Simulation summary

K<sub>4</sub>Re<sub>2</sub>OCl<sub>10</sub> [Fmmm], W<sub>Re</sub> defect, 1 of 4 replaced
functional: HSE06
remark: not the ground state; doubtful: it includes the strain energy of another functional's geometry
ΔE<sub>sub</sub>: -1.94 eV

CaLaPt<sub>4</sub>Sn<sub>2</sub> [P-6m2], In<sub>Sn</sub> defect, 1 of 8 replaced
functional: PBEsol
ΔE<sub>sub</sub>: 0.22 eV

Zr8Al4CN3 [P-3m1], F substituting for N (site 2 of 2), 1 in 9
functional: r2SCAN+D3(BJ)-ATM
ΔE<sub>sub</sub>: 1.06 eV

Nb<sub>2</sub>WMo<sub>4</sub> [R3m], Sn<sub>Nb</sub> defect (site 1 of 2), 1 of 8 replaced
functional: AM05
remark: doubtful: it includes the strain energy of another functional's geometry
ΔE<sub>sub</sub>: 0.98 eV

In<sub>7</sub>GaAsSb<sub>7</sub> [Cm], S<sub>Sb</sub> defect (site 1 of 7), 1 of 21 replaced
functional: LDA
remark: doubtful: it includes the strain energy of another functional's geometry
ΔE<sub>sub</sub>: -0.57 eV

NiAs-type magnesium telluride [P6<sub>3</sub>/mmc], vanadium incorporated on the Mg sublattice, 1 of 36 replaced
functional: PBEsol
ΔE<sub>sub</sub>: 1.64 eV

CaZn [P6<sub>3</sub>/mmc], Li<sub>Zn</sub> defect (site 2 of 2), 1 of 16 replaced
functional: PBEsol
ΔE<sub>sub</sub>: 0.65 eV

tau-manganese aluminum, Cd<sub>Al</sub> defect, 1 of 16 replaced
functional: r2SCAN+rVV10
remark: doubtful: it includes the strain energy of another functional's geometry
ΔE<sub>sub</sub>: 1.48 eV

Tl<sub>2</sub>Sn<sub>2</sub>S<sub>3</sub> [C2/c], Ge<sub>Sn</sub> defect, 1 of 8 replaced
functional: optB86b-vdW
remark: doubtful: it includes the strain energy of another functional's geometry
ΔE<sub>sub</sub>: 0.44 eV

tetragonal silver indium sulfide, Ta<sub>Ag</sub> defect, 1 of 10 replaced
functional: LDA
remark: doubtful: it includes the strain energy of another functional's geometry
ΔE<sub>sub</sub>: 1.92 eV

MgGaAlSe2Te2 [P1], Br substituting for Se (site 1 of 2), 1 in 10
functional: PBEsol
ΔE<sub>sub</sub>: 0.79 eV

NbSnS<sub>2</sub>Se<sub>2</sub> [P-3m1], Bi<sub>Sn</sub> defect, 1 of 4 replaced
functional: r2SCAN+D3(BJ)
ΔE<sub>sub</sub>: 1.48 eV

Cd<sub>2</sub>HgSeTe<sub>2</sub> [P3m1], Cl<sub>Se</sub> defect (site 1 of 2), 1 of 6 replaced
functional: rev-vdW-DF2
remark: doubtful: it includes the strain energy of another functional's geometry
ΔE<sub>sub</sub>: -0.05 eV

Ca<sub>5</sub>MgGa<sub>2</sub> [Fmmm], Cd<sub>Ca</sub> defect (14-fold site), 1 of 20 replaced
functional: LDA
remark: doubtful: it includes the strain energy of another functional's geometry
ΔE<sub>sub</sub>: -0.01 eV

TiHf2NbO8 [Pmm2], Er substituting for Hf (site 2 of 2), 1 in 4
functional: MACE-MPA-0 (machine-learned potential)
ΔE<sub>sub</sub>: -0.32 eV

Hf5Ge3 [P63/mcm], Ni substituting for Ge, 1 in 12
functional: PBEsol
remark: doubtful
ΔE<sub>sub</sub>: 1.38 eV

ScAlTiO<sub>5</sub> [Cmc2<sub>1</sub>], F<sub>O</sub> defect (site 4 of 5), 1 of 30 replaced
functional: HSE06
ΔE<sub>sub</sub>: -0.27 eV

Ba<sub>2</sub>ZnAl<sub>7</sub> [P-4m2], K<sub>Ba</sub> defect, 1 of 8 replaced
functional: HSE06
remark: doubtful: it includes the strain energy of another functional's geometry
ΔE<sub>sub</sub>: 1.85 eV

TaWS<sub>3</sub>Se [P1], Bi<sub>Se</sub> defect (next to 2 Ta and 1 W), 1 of 4 replaced
functional: rVV10
ΔE<sub>sub</sub>: 1.67 eV

Mg<sub>2</sub>TeCl<sub>2</sub> [R-3m], Bi<sub>Te</sub> defect, 1 of 7 replaced
functional: rVV10
ΔE<sub>sub</sub>: 2.05 eV

Ca<sub>2</sub>Ir<sub>2</sub>GaSi [P4mm], Y<sub>Ca</sub> defect (8-fold site), 1 of 8 replaced
functional: SOGGA
remark: doubtful: it includes the strain energy of another functional's geometry
ΔE<sub>sub</sub>: -0.47 eV

4Hb-TaSe2 [P63/mmc], Bi substituting for Ta (site 1 of 2), 1 in 16
functional: r²SCAN
remark: doubtful: it includes the strain energy of another functional's geometry
ΔE<sub>sub</sub>: 3.31 eV

wolframite-type magnesium molybdate, Ta<sub>Mo</sub> defect, 1 of 4 replaced
functional: r²SCAN
ΔE<sub>sub</sub>: -0.77 eV

ScSbSeTe2, As substituting for Se in a sheet, 1 in 4
functional: r2SCAN+rVV10
ΔE<sub>sub</sub>: 1.86 eV